{"formula": "amorphous SiO2 with 4.1 F per nm²", "case": "etch step (*O)SiF3 + ClF3(g) → *OClF2 + SiF4(g) (ClF3 breaking the last Si-O back bond; once the site has reacted with 1 HF), at the Si that starts bonded to F at 1.56, F at 1.57, F at 1.57 and O at 1.61 Å, whose 1.61 Å bond breaks, 1.45 nm² cell", "xc": "r2SCAN+rVV10", "remark": "one patch of a glass that a learned potential made; one site of one small amorphous model; the surface is metastable, as it has a lower form", "final-state length of the newly formed O–Cl bond [Å]": 1.80}